{"formula": "ordered Cd0.4Zn0.6S0.4Se0.6", "sg": "Imm2", "xc": "r2SCAN+SOC", "hole mass (harmonic mean over directions) [m_e]": 0.327}
{"formula": "Cs5KS6", "sg": "Amm2", "xc": "DFT (PBEsol)", "remark": "doubtful", "hole mass (harmonic mean over directions) [m_e]": 2.797}
{"formula": "ordered Cd0.4Hg0.4Zn0.2S", "sg": "Cm", "xc": "DFT (PBEsol)", "hole mass (harmonic mean over directions) [m_e]": 0.164}
{"formula": "ordered In0.75Ga0.25Te0.25Se0.75", "sg": "Pm", "case": "sheet, layer count 2", "xc": "DFT-LDA", "hole mass (harmonic mean over directions) [m_e]": 2.476}
{"formula": "Sr4Zn3F14", "sg": "P-62m", "xc": "DFT (PBEsol)", "remark": "doubtful", "hole mass (harmonic mean over directions) [m_e]": 5.201}
{"formula": "ordered HfS1.5Se0.5", "sg": "Pm", "case": "sheet, layer count 2", "xc": "GAM", "hole mass (harmonic mean over directions) [m_e]": 0.247}
{"formula": "Sc2Te3", "sg": "P21/m", "xc": "WC", "remark": "doubtful: the gap is so narrow that the bands may be inverted", "hole mass (harmonic mean over directions) [m_e]": 0.199}
{"formula": "NaBaSrO6I", "sg": "F-43m", "xc": "r2SCAN meta-GGA", "remark": "doubtful", "hole mass (harmonic mean over directions) [m_e]": 1.552}
{"formula": "WSSe", "sg": "Pnnm", "case": "sheet, layer count 3", "xc": "rev-vdW-DF2", "hole mass (harmonic mean over directions) [m_e]": 0.923}
{"formula": "KCuSi2", "sg": "P4/mmm", "xc": "MS2", "hole mass (harmonic mean over directions) [m_e]": 0.635}
{"formula": "ordered Sn0.5Si2.5N4", "sg": "F-43m", "xc": "DFT (PBEsol)", "hole mass (harmonic mean over directions) [m_e]": 0.868, "shear modulus (Hill average) [GPa]": 184.1, "Young's modulus (Hill average) [GPa]": 451.6, "highest zone-centre vibration of the computed cell [cm⁻¹]": 1025, "energy of mixing from Si3N4 and Sn3N4 in the Fd-3m structure [meV/atom]": 73.87, "Poisson's ratio (Hill average)": 0.227}
{"formula": "HfGeO4", "sg": "I41/amd", "xc": "MS2", "hole mass (harmonic mean over directions) [m_e]": 2.385}
{"formula": "Fr3KBr4", "sg": "Cmmm", "xc": "r2SCAN meta-GGA", "remark": "doubtful", "hole mass (harmonic mean over directions) [m_e]": 1.436}
{"formula": "ordered ZrRhSb0.25As0.75", "sg": "P-43m", "xc": "DFT (PBEsol)", "hole mass (harmonic mean over directions) [m_e]": 0.384, "shear modulus (Hill average) [GPa]": 64.90, "Young's modulus (Hill average) [GPa]": 171.5, "highest zone-centre vibration of the computed cell [cm⁻¹]": 247.5, "energy of mixing from ZrRhSb and ZrRhAs in the F-43m structure [meV/atom]": 16.96, "Poisson's ratio (Hill average)": 0.321}
{"formula": "Zn2AgF5", "sg": "Cmcm", "xc": "DFT-LDA", "remark": "doubtful", "hole mass (harmonic mean over directions) [m_e]": 3.468}
{"formula": "HfP2O6F2", "sg": "P-3m1", "xc": "MGGAC", "remark": "doubtful", "hole mass (harmonic mean over directions) [m_e]": 2.233}
{"formula": "Ca2SnTe3", "sg": "P-3m1", "xc": "optB86b-vdW", "hole mass (harmonic mean over directions) [m_e]": 0.345}
{"formula": "BaSr3Bi2S", "sg": "I4mm", "xc": "r2SCAN+SOC", "hole mass (harmonic mean over directions) [m_e]": 0.181}
{"formula": "In2TeSe", "sg": "Cm", "xc": "r2SCAN+D4", "hole mass (harmonic mean over directions) [m_e]": 0.259}
{"formula": "BaZrO3", "sg": "R-3", "xc": "r2SCAN+rVV10", "hole mass (harmonic mean over directions) [m_e]": 2.974}
{"formula": "MgTaVO6", "sg": "Cm", "xc": "mBEEF", "remark": "doubtful", "hole mass (harmonic mean over directions) [m_e]": 2.189}
{"formula": "HgPb2Br4", "sg": "C2/m", "xc": "DFT-LDA", "hole mass (harmonic mean over directions) [m_e]": 0.409}
{"formula": "ordered LuMo0.5W0.5N3", "sg": "R3", "xc": "r2SCAN meta-GGA", "remark": "doubtful", "hole mass (harmonic mean over directions) [m_e]": 0.929}
{"formula": "SrNiTeO6", "sg": "P312", "xc": "LDA+U+SOC", "remark": "doubtful", "hole mass (harmonic mean over directions) [m_e]": 3.167}